Ir(111) slab with a p(2×2) array of O adatoms in threefold fcc positions (¼ monolayer), surface O atom (bonded to Ir, and to B of the adsorbate; 0.8 Å above the adsorbate-free surface's top heavy atom) beside intact adsorbed BCl3, coverage 0.98 per nm² | r2SCAN on r2SCAN+rVV10 geometries (remark: partly dissociated, with a bond stretched by over 18%; a bond of the surface opens) | Bader charge on O in the ground state -1.30 e | Bader charge of O with the core hole (hole charge included) -0.84 e
shorted thin-film capacitor of wurtzite-structured AlN(0001) with Ni-terminated NiAl(001) as top and bottom electrodes, 8 cation planes thick, CsCl-type NiAl strained to fit the film, abrupt single-domain model, planes counted from the interface that the polarization points away from | r2SCAN+rVV10 (remark: not checked against measurements; the electrode is strained by up to 6.0%) | mean net Bader charge on the cations of cation layer 1 2.39 e | mean net Bader charge on the cations of cation layer 2 2.40 e | mean net Bader charge on the cations of cation layer 3 2.40 e | mean net Bader charge on the cations of cation layer 4 2.40 e | mean net Bader charge on the cations of cation layer 5 2.40 e | mean net Bader charge on the cations of cation layer 6 2.40 e
an O vacancy in amorphous In-Ga oxide (In:Ga = 2:1), 180-atom sample no. 4 | HSE06 (relaxed in HSE06) + transition-state theory with r2SCAN prefactors (remark: a learned potential made the glass; not checked against measurements) | effective activation energy of defect diffusion, charge state +2, 100 to 400 °C 1.47 eV | log10 of the frequency factor D0 for diffusion in cm²/s, charge +2, 100–400 °C -0.9
amorphous In-Ga-Zn oxide (In:Ga:Zn = 1:3:2), O atom (bonded to 1 In and 2 Ga; 3.10 Å from the defect) at an O vacancy holding one H (charge +1; as H on metal; the missing O was bonded to 1 In and 2 Ga; nearest metals Ga at 1.9 Å, Ga at 1.9 Å, In at 2.7 Å, Zn at 3.4 Å and In at 3.5 Å) | LAK on r2SCAN geometries (remark: such values missed their lab check; a learned potential made the glass) | C_Q (e²qQ/h) of ¹⁷O 5.69 MHz
dried amorphous SiO2, with strained, exposed Si and 1.4 free OH per nm², reaction [C4H9S]* + HfCl4 → Cl* + [C4H9S]HfCl3 at a full inhibitor layer of butanethiol (bound by BuSH → C4H9S* + H*; 0.7 per nm²), 1.45 nm² cell | optB88-vdW//r2SCAN+rVV10 (remark: not checked against measurements; one patch of a glass that a learned potential made; the slab has a lower form) | transition-state level, with the zero of energy at the separated reactants 0.49 eV | activation energy from the adsorbed state 1.54 eV | final-state energy with products adsorbed, relative to reactants at infinite separation -0.11 eV | reaction energy between isolated reactants and isolated products 0.83 eV
cubic Mo3Si (trimolybdenum silicide) [Pm-3n, no. 223], Mo interstitial | RPBE (remark: the same calculation in r2SCAN missed its lab check on diffusion in compounds; its lowest form is Mo on Si's site plus Si interstitial) | migration energy ΔEm 0.80 eV | activation enthalpy of diffusion, ΔHf + ΔHm, at stoichiometry and 300 °C 7.76 eV | Em relative to the lowest metastable minimum on the path 0.52 eV
gas-phase dissociative ionization e⁻ + SeMeBr → SeBr⁺ + CH3 + 2 e⁻ | r2SCAN-D4//ωB97X-D3(BJ) (remark: not checked against measurements) | 0 K thermochemical threshold energy 11.37 eV
gas-phase silyl group transfer between Al(CH3)2Cl and SiH2Cl2 producing Al(SiHCl2)(CH3)2 and HCl | transition-state theory with Eckart tunneling on ωB97M-V//ωB97X-D3(BJ) (remark: not checked against measurements) | common logarithm of the limiting high-pressure reaction probability per collision at 100 °C -29.0 | common logarithm of the limiting high-pressure reaction probability per collision at 200 °C -24.0 | common logarithm of the limiting high-pressure reaction probability per collision at 300 °C -20.7 | common logarithm of the limiting high-pressure reaction probability per collision at 400 °C -18.3
CuO(dmap) adsorbed on Cu(111), dmap: 1-dimethylamino-2-propoxide | rev-vdW-DF2 | Cu–O bond length in the adsorbate 1.82 Å
tetragonal Zr2Ni2Sn [P4/mbm, no. 127] | DFT-r2SCAN (remark: not checked against measurements; the lattice has imaginary phonons at 295 K in one or more functionals) | total Fermi surface area, summed over both spins 18.3 Å⁻² | Fermi velocity averaged over the Fermi surface 4.61 ×10⁵ m/s | N(EF) 0.453 states/(eV atom)
monoclinic ZrO2(-111) hydroxylated to 4.5 bridged OH groups/nm², surface Zr atom (bonded to 6 O, and to O of the adsorbate; 1.5 Å below the adsorbate-free surface's top heavy atom) beside the adsorbed product of the step O-Zr(NEtMe)3* + H2O → O-Zr(NEtMe)2(OH)* + HNEtMe (earlier: Zr(NEtMe)4 binds at O-H and loses NEtMe as HNEtMe), coverage 0.75 per nm² | HSE06 ΔSCF on r2SCAN+rVV10 geometries (remark: its lab check passed, but had no case like this; its calibration, in a metal, may not carry over; the product may have lower forms; less sure for a transition metal in a compound) | EB(Zr 3d5/2) (adsorbate-free surface E_vac = 0, calibrated to one experimental line) 186.14 eV
gaseous AlH(tBu), name: (tert-butyl)hydridoaluminium | ωB97X-D3(BJ) | Hirshfeld charge of the aluminum atom 0.32 e | charge from Hirshfeld population analysis on the lone H bound to the central Al -0.17 e | Hirshfeld partial charge of the t-Bu group -0.15 e | Hirshfeld Nα − Nβ for the Al atom 0.77 | Hirshfeld ρs of the terminal H at the central Al 0.08 | Hirshfeld spin population on the tert-butyl ligand 0.14
gas-phase protolysis Ru(C2H5)Cp(CO)2 + CH3OH → Ru(CH3O)Cp(CO)2 + C2H6 | ωB97M-V//ωB97X-D3(BJ) (remark: this method missed its lab check on activation energies) | ΔH‡(298 K) relative to separated reactants on the singlet surface 208.8 kJ/mol
bare cobalt(0001), reaction MoO2Cl2 → MoO2Cl* + Cl* at a full inhibitor layer of (dimethylamino)trimethylsilane (bound by SiMe3(NMe2) → SiC5H14N* + ½ H2; 2.0 per nm²), less one molecule per cell,, 1.47 nm² cell, gas at 10 Pa | transition-state theory on optB88-vdW//r2SCAN+rVV10 (remark: not checked against measurements; an upper limit; with estimated vibrations) | log10(r_net / s⁻¹) per site at 250 °C, competing reactions neglected 4.2 | log10(r_net / s⁻¹) per site at 400 °C, competing reactions neglected 4.2 | log10(r_net / s⁻¹) per site at 550 °C, competing reactions neglected 4.1
amorphous In-Ga-Zn-O (In:Ga:Zn = 4:1:1), O atom (bonded to 3 In and 1 Zn; 2.62 Å from the defect) at an O vacancy holding one H (charge +1; as H on metal; the missing O was bonded to 3 In and 1 Ga; nearest metals In at 2.1 Å, Ga at 2.2 Å, In at 2.3 Å, In at 2.7 Å and Zn at 3.0 Å) | HSE06 on r2SCAN geometries (remark: such values missed their lab check; a learned potential made the glass) | C_Q (e²qQ/h) of ¹⁷O 3.28 MHz
Si(110) surface with all other surface sites capped by H, reaction SiHCl3(g) → SiHCl2* + Cl* (dissociative adsorption; SiHCl2 goes to the Ge atom and Cl to the Si atom) at two bonded surface atoms (bare Si and bare Ge), 1.25 nm² cell | transition-state theory on HSE06-D3(BJ)//r2SCAN+rVV10 with a ωB97M-V cluster correction (remark: r2SCAN+rVV10 missed its lab check on barriers) | common logarithm of the barrier-crossing frequency per free site, in s⁻¹, from the gas at 1 Torr and 400 °C 1.4 | common logarithm of the barrier-crossing frequency per free site, in s⁻¹, from the gas at 1 Torr and 600 °C 1.3 | common logarithm of the barrier-crossing frequency per free site, in s⁻¹, from the gas at 1 Torr and 800 °C 1.3 | common logarithm of the barrier-crossing frequency per free site, in s⁻¹, from the gas at 1 Torr and 1000 °C 1.4 | lg(k/s⁻¹), adsorbed state → TS, at 400 °C 9.2 | lg(k/s⁻¹), adsorbed state → TS, at 600 °C 9.7
polar o-ZrO2 with 12.5% of the cations replaced by Gd and 3.12% of the O sites left vacant as compensation, (111) film at 0% biaxial strain, one quasi-random Zr28Gd4O62 cell | DFT (LDA) (remark: not checked against measurements; a more distorted form of the stress-free polar phase is lower) | a-axis length 5.224 Å | cell length b 5.070 Å | unit-cell edge c 5.123 Å
a-HfO2 (6.7 OH/nm²), N atom (bonded to 2 C and Si, and to Hf of the surface) of intact adsorbed SiMe3(NMe2), coverage 0.84 per nm² | HSE06 ΔSCF on r2SCAN+rVV10 geometries (remark: its lab check passed, but had no case like this; one small patch, and a learned potential made the glass) | EB(N 1s) (adsorbate-free surface E_vac = 0, calibrated to one experimental line) 403.53 eV
SiClCH3* → SiCH3* + Cl* on Ni(111) | RPBE//rev-vdW-DF2 | reaction barrier measured from the adsorbed reactant 0.17 eV
gas-phase reaction Al(CH3CH(CH3)O)Cl2 → AlHCl2 + CH3C(CH3)O | rev-vdW-DF2//PBE0-D3(BJ) (remark: the same calculation in ωB97M-V missed its lab check on main-group barriers; the saddle lies below the separated products) | enthalpy of activation at 298 K for a single step 102.5 kJ/mol
gaseous CoCl(CO)3, name: tricarbonylchlorocobalt | ωB97M-V//ωB97X-D3(BJ) (remark: a ground state's spin is unsure) | singlet–triplet splitting ΔEST (singlet minus triplet, no ZPE) 0.55 eV
gas-phase dissociative electron attachment e⁻ + GaMe2(CH2SiMe3) → GaMe(CH2SiMe3) + CH3⁻ | PBE0-D3(BJ)//ωB97X-D3(BJ) (remark: not checked against measurements) | 0 K thermochemical threshold energy 3.21 eV
amorphous MoO3 with 4.1 OH/nm² (model of the native oxide on Mo), full inhibitor layer of acetic acid (bound by AcOH + OH* → C2H3O2* + H2O), 1.46 nm² cell, 4.1 molecules per nm² | ωB97M-V//r2SCAN+rVV10 (remark: r2SCAN+rVV10 missed its lab check on layers' densities and losses; one patch of a glass that a learned potential made; the full layer is unfavourable at 200 °C and 100 Pa) | average reaction energy per molecule 0.15 eV | adsorption reaction energy of the weakest-bound molecule in the layer (negative = exothermic) 0.47 eV
one hafnium atom incorporated on the cobalt sublattice of CoAl at 2.1 Å below the Al/Co-terminated (110) face | rev-vdW-DF2 | vertical position of Hf above the clean surface's outermost atoms -1.67 Å | off-site relaxation distance of hafnium 0.47 Å | closest hafnium–cobalt contact distance 2.45 Å | closest hafnium–aluminum contact distance 2.65 Å | QTAIM charge of Hf 0.85 e | maximum displacement of the host atoms 0.61 Å